DFT results

Calculations on Na$_2$GeRuO$_6$ [P1] with DFT-r2SCAN yield a volume per atom of 11.8 A^3/atom.
With DFT-r2SCAN, we obtain for ThScPt$_2$In [P4$_2$/mnm] (without spin polarization) a volume per atom of 21.7 A^3/atom.
With r2SCAN+rVV10, we obtain for W$_3$Si$_6$C$_6$N$_{14}$ [P$\bar{6}$2m] (without spin polarization) a volume per atom of 9.8 A^3/atom.
Calculations on Rb$_2$BaCrI$_6$ [P2$_1$/c] with r2SCAN+rVV10 yield a volume per atom of 43.0 A^3/atom.